AlEt3 adsorbed on amorphous SiO2 with 4.1 Si-CH3 per nm², adsorbed without dissociation, 0.69/nm² by r2SCAN+rVV10 (remark: one small patch, and a learned potential made the glass; at best metastable, as a reacted form is lower in r2SCAN+rVV10) => net Bader charge on the adsorbate 0.02 e, vacuum level shift on adsorption 0.61 eV
MoO(OH) adsorbed on the Mo (321) facet by rev-vdW-DF2 => net Bader charge on the adsorbate -1.09 e, work function change on adsorption (one adsorbate per 1.11 nm²) -0.15 eV, highest harmonic wavenumber of the adsorbate 3548 cm-1
CH₃NH adsorbed on the Ru (101̄5) facet by rev-vdW-DF2 => net Bader charge on the adsorbate -0.31 e, work function change on adsorption (one adsorbate per 1.35 nm²) -0.35 eV, highest harmonic wavenumber of the adsorbate 3371 cm-1
HCl* on Cl-precovered Rh(111), 6.0 Cl nm⁻², lateral cell area: 1.01 nm² by rev-vdW-DF2 => net Bader charge on the adsorbate 0.07 e, work function change on adsorption -0.13 eV, highest harmonic wavenumber of the adsorbate 2275 cm-1